Calculated properties

Al2RuGa3 (R-3m), on the lattice of Mg2RuGa3
functional: r2SCAN
resistivity times mean free path, ρλ (along c): 17.95 10⁻¹⁶ Ω m²